compound  space group  case  method  remark  result
CdZnSi2As4  I-4  neutral Cd vacancy, Cd-rich  DFT-r2SCAN  -  defect formation enthalpy ΔH_f 2.47 eV
ordered SnTe0.25Se0.75  Pmn21  -  G0W0 from r²SCAN  -  computed E_g (G0W0) 0.40 eV
Na24Er7BiBr48 (sodium erbium bismuth bromide)  P-1  -  r²SCAN+rVV10  4f moments left out  net spin moment 0.00 μ_B/atom
Ca3Ni2O7 (calcium nickel oxide)  Cmc21  -  DFT-r2SCAN  -  modulus of elasticity in shear 74 GPa; Young modulus 192 GPa
BiPtTe  P213  -  r²SCAN+rVV10  -  formation energy per atom -0.37 eV atom⁻¹
V5Te4  C2/m  -  DFT-r2SCAN  -  modulus of elasticity in shear 32 GPa; Young modulus 80 GPa
BiPt2O4  I41/a  -  DFT-r2SCAN  -  ρ 12.34 g/cm3; energy relative to the most stable decomposition products -13 meV per atom; cohesion energy 4.44 eV atom⁻¹; N(E_F) 0.31 per eV per atom
YTaGe  P4/nmm  -  r²SCAN+rVV10  -  net spin moment 0.22 μ_B/atom
Ba8Cr7SbF40  P1  -  r²SCAN+U  -  modulus of elasticity in shear 21 GPa; Young modulus 56 GPa
TlSr20Au7O32 (thallium strontium gold oxide)  I-42m  -  r²SCANh  -  formation energy per atom -2.17 eV atom⁻¹
RbZnAs  P-6m2  -  r²SCAN+rVV10  -  modulus of elasticity in shear 25 GPa; Young modulus 62 GPa
CdI2-type hafnium ditelluride  -  -  r²SCAN+rVV10  -  bulk modulus K 27 GPa
Ba8Zn7TcC8O24F16  P-6  -  PBE0  -  formation energy per atom -2.43 eV atom⁻¹
Sr8BiZr7O24  P-1  (11-1) surface  DFT-r2SCAN  -  surface energy 1.21 J m-2
NiRh2O4  I41md  -  r²SCAN+U  -  volume 11.0 Å3/atom
Hf3B3C  Cmcm  face: (0 1 0)  DFT-r2SCAN  -  (010) surface energy (lowest-energy termination) 2.12 J m-2